First-principles data

r²SCAN+rVV10 gives In$_{15}$RuAs$_{16}$ [I$\bar{4}$3m, #217] an E$_{form}$ of -0.29 eV/atom.
HSE06 hybrid DFT gives ZnGe2O5 [Cmcm] a calculated E$_g$ (direct) of 3.82 eV, a calculated E$_g$ (with SOC) of 3.47 eV, a density of 5.67 g cm⁻³ and an E$_{compound}$ − E$_{competing}$ phases of 105 meV atom⁻¹.